{"compound": "clean MgO(100)", "system": "ligand transfer O* + SOBr2 → O-SOBr* + Br*, which hands Br to a top Mg atom (originally bonded to 5 O), 1.41 nm^2 surface supercell", "method": "r2SCAN+rVV10", "remark": "the ligand ends on another atom", "r(Br-Mg) in the product, atoms meant to bond [Å]": 4.73, "product-state length of the new S-O bond [Å]": 1.58}